First-principles data

alpha-cristobalite SiO2 (101) surface, single silanol coverage 4.9 /nm², reaction O-AlMeCl* + H2O → O-AlCl(OH)* + CH4 (co-reactant's ligand exchange; following O-H* + AlMe2Cl → O-AlMeCl* + CH4; the grafted Al is bonded to one O and one OH of the surface), slab model with a 1.63 nm² lateral cell
functional: ωB97M-V//r²SCAN+rVV10 with a CCSD(T) cluster correction
remark: not checked against measurements
adsorption energy before reaction (negative if bound): -1.03 eV
reaction energy (from the separated reactants to the separated products): -1.46 eV
reaction energy (from the separated reactants to the adsorbed products, before desorption): -1.62 eV
desorption energy of the gaseous product: 0.16 eV